First-principles data

Crystal, Case, Theory, Remark, N 1s XPS chemical shift relative to the defect-free host [eV]
sinoite (disilicon dinitride oxide), "fluorine-for-oxygen substitution, charge -1, atom: N with 3 Si at 1.70 to 1.94 Å, 2.6 Å from the defect", PBEsol ΔSCF on r2SCAN geometries, such values missed their lab check, -1.34